When a tetragonal P4mm PbTiO3(001) ferroelectric capacitor with Pt(001) electrodes under short-circuit boundary conditions (17-cation-layer film, PbO termination, biaxial epitaxial strain of -2%, fcc-Pt strained to the film lattice, abrupt monodomain model) is calculated with r²SCAN+rVV10 (remark: not checked against measurements), the P_z(film center)/P_z(bulk) is 96 %.
When a shorted MIM capacitor with a wurtzite Al0.67Sc0.33N(0001) dielectric and Pt(111) electrodes (8 cation planes thick, ordered alloy with zigzag chains of the rarer cation, at -2% biaxial strain, fcc Pt strained to fit the film, abrupt single-domain model) is calculated with r²SCAN+rVV10 (remark: not checked against measurements), the P_z(film center)/P_z(bulk) is 101 %.
When a shorted BaTiO3 FeCAP (P4mm phase, (001) orientation) with RuO2-terminated SrRuO3(001) on both sides (t_FE = 17 cation layers, BaO-terminated, film strain ε_xx = ε_yy = -3%, cubic perovskite SrRuO3 strained to the FE lattice, sharp interfaces, single domain) is calculated with r²SCAN+rVV10 (remark: not checked against measurements; carriers spilled into the film in r2SCAN+rVV10, so barriers and fields reflect a pinned band edge, not the interface), the P_z(film center)/P_z(bulk) is 82 %.
We ran r²SCAN+rVV10 on a zero-bias MIM junction of FE Hf0.5Zr0.5O2(111) (Pca2_1) with Ru(0001) on both sides (6 cation planes thick, ordered alloy, hcp Ru strained to fit the film, abrupt single-domain model, polarization counted from cubic fluorite, with 1 O added for each outermost cation at its top interface, polarized away from the top interface) (remark: not checked against measurements) and found that its P_z(film center)/P_z(bulk) is 74 %.
We ran r²SCAN+rVV10 on a zero-bias MIM junction of FE Hf0.5Zr0.5O2(001) (Pca2_1) with W(110) on both sides (abrupt-interface single-domain slab with 8 cation planes, ordered cation arrangement, -1% equibiaxial strain, film lattice imposed in plane on bcc W, zero of polarization at cubic fluorite) (remark: not checked against measurements) and found that its P_z(film center)/P_z(bulk) is 105 %.
We ran r²SCAN+rVV10 on a wurtzite Zn0.67Mg0.33O(0001) film sandwiched between Ta-terminated TaN(111) electrodes under short-circuit conditions (8 cation layers thick, ordered alloy with zigzag minority-cation chains, rock-salt TaN strained to match the film, single domain) (remark: not checked against measurements; an interface reacted; carriers spilled into the film in r2SCAN+rVV10, so barriers and fields reflect a pinned band edge, not the interface) and found that its P_z(film center)/P_z(bulk) is 98 %.